DFT results

r2SCAN meta-GGA run on tetragonal CsTaN2 (cesium tantalum nitride) (space group I-42d, tetragonal), (1 0 0) face finished: ionization energy = 2.8 eV
r2SCAN meta-GGA run on rhombohedral Rh2O3 (rhodium oxide) (space group R-3c, rhombohedral), (01-12) face finished: ionization energy = 5.0 eV
r2SCAN meta-GGA run on Ba2YAg5S6 (space group C2/m), (31-1) surface finished: ionization energy = 4.7 eV
r2SCAN meta-GGA run on CsErZnTe3 (space group Cmcm), (010) surface (remark: 4f levels left out) finished: ionization energy = 2.6 eV